DFT results

r2SCAN predicts that Mn$_{2}$OsSi (manganese osmium silicide) (Pmmm, orthorhombic) (-1.2% isotropic strain within the (100) plane) (remark: doubtful) has an average DOS within approximately ±0.2 eV of the Fermi level of 0.420 states/eV per atom, an average Fermi velocity of 2.960 10⁵ m/s, a spin polarization near E$_{F}$ of 98.97 %, a largest on-site spin moment of 3.310 Bohr magnetons, a strain energy of 4.414 meV/atom and a half-trace of the in-plane stress tensor (compression negative) of -4.649 GPa.
r2SCAN predicts that NaMgVO4 (Cmcm) has a hole effective mass (harmonic mean over directions) of 2.780 mₑ.
SevenNet-0 (machine-learned potential) predicts that WCrSi2C4 (P3m1) (remark: without LO-TO splitting) has a highest Γ-point phonon frequency of 796 cm-1.
Stillinger-Weber (force field) gives Cd6ZnSe7 (R3m) (remark: without LO-TO splitting) a highest Γ-point phonon frequency of 308 cm-1.
PET-OMat-S+D3(BJ) (machine-learned potential) predicts that monoclinic silver(I) carbonate (+2.25% shear, axes [001] and [010]) has a lowest zone-centre optic mode frequency (negative when imaginary) of 13.89 cm-1.
PBEsol gives Ga$_{7}$PSb$_{6}$ (I$\bar{4}$m2, tetragonal) a modulus of rigidity (Hill average) of 31.91 GPa, a polycrystalline Young's modulus (Hill) of 80.07 GPa, an elastic modulus C$_{11}$ of 100.9 GPa, an elastic modulus C$_{12}$ of 23.85 GPa, an elastic modulus C$_{13}$ of 39.08 GPa and an elastic modulus C$_{33}$ of 83.87 GPa.
PBEsol gives Ag$_{3}$SO$_{4}$F (P$\bar{4}$3m, cubic) (at p = 16 GPa) a calculated lowest direct band-gap energy E$_{dir}$ of 1.789 eV.
SevenNet-0 (machine-learned potential) predicts that TiWC$_{2}$ (titanium tungsten carbide) (R3m, rhombohedral) has a modulus of rigidity (Hill average) of 107.7 GPa, a polycrystalline Young's modulus (Hill) of 289.8 GPa, an elastic modulus C$_{11}$ of 454.1 GPa, an elastic modulus C$_{12}$ of 237.7 GPa, an elastic modulus C$_{13}$ of 224.5 GPa and an elastic modulus C$_{33}$ of 540.0 GPa.